According to PBEsol on HSE06 geometries, the F_O–Hᵢ pair in monoclinic hafnium oxide (charge -1, spin 1/2, on the O site with 3 Hf at a mean 2.08 Å, about C1 symmetry, nucleus: Hf with 6 O at 2.10 to 2.20 Å and 1 F at 2.19 Å, with the most spin) (remark: hardly checked against measurements for such a metal; this charge is never the stable one; the orbital term is left out, and may be large; the isotropic part lacks core polarization) has a Hf-177 isotropic HFCC of 1.11 MHz and a ¹⁷⁷Hf anisotropic hyperfine parameter b (A∥ = a + 2b) of 6.30 MHz.